When a surface Rh atom (bonded to H and 9 Rh, and to Si of the adsorbate; 0.1 Å above the adsorbate-free surface's top heavy atom; one of 3 alike) beside reacted SiH3(NEt2) (split into C4H10NSi (on Rh) and 3 × H (on Rh)) on clean Rh(111) surface (1.01 nm⁻² coverage) is calculated with r²SCAN ΔSCF on r²SCAN+rVV10 geometries (remark: its lab check passed, but had no case like this; other products may be lower), the core-level Rh 3d5/2 binding energy (from the Fermi level, calibrated to one measured line) is 307.04 eV, the core-level Rh 3d5/2 binding-energy shift (relative to the substrate's own line) is -0.18 eV, the initial-state part of the Rh 3d5/2 shift (relative to the substrate's own line) is -0.44 eV and the final-state (screening) part of the Rh 3d5/2 shift (relative to the substrate's own line) is 0.26 eV.